manganese antimonide MnSb, (11-20) thin film, approximately 8 Å thick, with Ti on the outermost Mn sites
functional: DFT (PBE)
density of electronic states g(E) within roughly 0.2 eV on either side of the Fermi level: 0.822 states/eV per atom
spin polarisation in the vicinity of the Fermi level: 44.22 %
highest spin moment of any atom: 2.941 Bohr magnetons

vanadium platinum silicide VPtSi, (110) thin film, ~8 Å thick, indexed on the ordered crystal's axes, outermost Si replaced by Zr
functional: vdW-DF-C09
density of electronic states g(E) within roughly 0.2 eV on either side of the Fermi level: 0.705 states/eV per atom
spin polarisation in the vicinity of the Fermi level: 37.17 %
highest spin moment of any atom: 1.778 Bohr magnetons

W-Mo compound W4Mo [Fmmm], (010)-oriented surface, thickness t = 4.5 Å
functional: DFT (PBE)
remark: doubtful
density of electronic states g(E) within roughly 0.2 eV on either side of the Fermi level: 1.053 states/eV per atom

chromium platinum telluride CrPtTe2 [P-3m1]
functional: DFT (PBEsol)
density of electronic states g(E) within roughly 0.2 eV on either side of the Fermi level: 0.649 states/eV per atom
mean carrier speed at the Fermi energy: 4.890 10⁵ m/s
spin polarisation in the vicinity of the Fermi level: 5.22 %
highest spin moment of any atom: 3.052 Bohr magnetons

hexagonal close-packed Zn, (0001)-oriented surface, thickness t = 20.9 Å
functional: DFT (PBEsol)
density of electronic states g(E) within roughly 0.2 eV on either side of the Fermi level: 0.190 states/eV per atom

MnP-type NiSi [Pnma]
functional: DFT (r2SCAN)
density of electronic states g(E) within roughly 0.2 eV on either side of the Fermi level: 0.238 states/eV per atom

hcp Fe, (0001)-oriented surface, thickness t = 7.7 Å
functional: DFT (PBE)
remark: doubtful
density of electronic states g(E) within roughly 0.2 eV on either side of the Fermi level: 1.804 states/eV per atom

Ni-Ga-Bi compound Ni2GaBi [Pmc2_1], (010)-oriented surface, thickness t = 6.0 Å
functional: DFT (PBEsol)
density of electronic states g(E) within roughly 0.2 eV on either side of the Fermi level: 0.642 states/eV per atom

tungsten carbide WC, (11-20) thin film, approximately 9 Å thick, with As on the outermost C sites
functional: optB88-vdW
density of electronic states g(E) within roughly 0.2 eV on either side of the Fermi level: 0.452 states/eV per atom

La-Ac compound LaAc3, (111) thin film, approximately 9 Å thick, with Ag on the outermost Ac sites
functional: r²SCAN+SOC
density of electronic states g(E) within roughly 0.2 eV on either side of the Fermi level: 1.165 states/eV per atom

CoPdSi2 [P21], (001) surface, 4.6 Å film
functional: DFT (PBEsol)
density of electronic states g(E) within roughly 0.2 eV on either side of the Fermi level: 0.519 states/eV per atom

Ni2PAs [C2/m]
functional: RPBE
density of electronic states g(E) within roughly 0.2 eV on either side of the Fermi level: 0.446 states/eV per atom

FeB-type TiSi [Pnma], (001) surface, 7.4 Å film
functional: DFT (r2SCAN)
density of electronic states g(E) within roughly 0.2 eV on either side of the Fermi level: 0.940 states/eV per atom

Pt2GeSi [P2_1/m], (010)-oriented surface, thickness t = 7.3 Å
functional: DFT (PBEsol)
density of electronic states g(E) within roughly 0.2 eV on either side of the Fermi level: 0.382 states/eV per atom

Ga-Al compound GaAl4 [C2/m], (001)-oriented surface, thickness t = 6.1 Å
functional: DFT (PBEsol)
density of electronic states g(E) within roughly 0.2 eV on either side of the Fermi level: 0.435 states/eV per atom

CSi3 [P3m1]
functional: DFT (PBEsol)
density of electronic states g(E) within roughly 0.2 eV on either side of the Fermi level: 0.250 states/eV per atom
mean carrier speed at the Fermi energy: 5.731 10⁵ m/s